First-principles data

monoclinic Au<sub>2</sub>Ga<sub>2</sub>Mg<sub>2</sub>Zr (space group C2/m, monoclinic) by LAK => computed energy gap 0.00 eV
tetragonal AgCaNi<sub>4</sub> (space group I-4m2, tetragonal) by SevenNet-0 (machine-learned potential) => bulk modulus B 116 GPa
monoclinic InN<sub>2</sub>Sc (space group Pm, monoclinic), Ga atom occupying an In lattice site (GaIn) (site 1 of 3), 1/6 substitution by MS1 (remark: doubtful: it includes the strain energy of another functional's geometry) => substitutional energy -0.27 eV
trirutile O<sub>6</sub>Ta<sub>2</sub>V by HSE (remark: not the ground state) => computed widest band gap in the vicinity of the Fermi level 1.329 eV, computed E<sub>gap</sub> (HOMO-LUMO) 1.329 eV, largest atomic spin magnetic moment 2.303 μB
cubic CsF<sub>3</sub>Sr (space group Pm-3m, cubic) by r2SCAN+D4 => computed widest band gap in the vicinity of the Fermi level 7.111 eV, computed E<sub>gap</sub> (HOMO-LUMO) 7.111 eV
hexagonal C<sub>2</sub>GaSnZr<sub>4</sub> (space group P-6m2, hexagonal), (11-20) surface plane, 8.3 Å slab by HSE (remark: doubtful: it includes the strain energy of another functional's geometry) => surface energy 2.11 J/m²
MoPd2 (space group Cmcm), (100) surface, 8.2 Å film by r²SCAN => N(E) within ~0.2 eV of E<sub>F</sub> 1.148 states/eV per atom
trigonal SZr<sub>2</sub> (space group P-3m1, trigonal), Se atom occupying a S lattice site (SeS), 1/9 substitution by GGA-PBEsol => substitutional energy 1.17 eV
Cu2ZnSiO4 (space group C2/m) by AM05 => computed widest band gap in the vicinity of the Fermi level 1.260 eV, computed E<sub>gap</sub> (HOMO-LUMO) 1.260 eV
rhombohedral F<sub>6</sub>SrTi (space group R-3m, rhombohedral), (11-20) surface plane, 7.2 Å slab by DFT-LDA => conduction band minimum below the vacuum level 4.73 eV
tetragonal Ba<sub>2</sub>IrO<sub>4</sub> (space group I4/mmm, tetragonal), Br atom occupying an O lattice site (BrO) (next to 1 Ir), 1/20 substitution by GAM => N(E) within ~0.4 eV of E<sub>F</sub> 0.479 states/eV per atom
rhombohedral I<sub>6</sub>In<sub>2</sub>RbY (space group R3, rhombohedral) by GGA-PBEsol => bulk modulus B 12 GPa
monoclinic Br<sub>2</sub>CdFTl (space group P2<sub>1</sub>/m, monoclinic) by r2SCAN+rVV10 => electron band mass 0.54 mₑ
FeCo5Pd2 (space group P3m1), (11-20) surface, 6.4 Å film by r²SCAN => computed energy gap 0.00 eV
triclinic B<sub>2</sub>C<sub>13</sub>Mo<sub>10</sub>Zr<sub>10</sub> (space group P1, triclinic), far configuration by vdW-DF2 (remark: doubtful: it includes the strain energy of another functional's geometry) => energy change ΔE on forming the pair from isolated defects 0.307 eV
Ba2SrCa (space group P4mm), Cs substituting for Ba (next to 8 Ba, 4 Ca and 2 Sr), 1 in 16 by MACE-MPA-0 (machine-learned potential) (remark: doubtful: it relaxed to a cell whose proportions differ from the given one's by over 8%) => substitutional energy 0.67 eV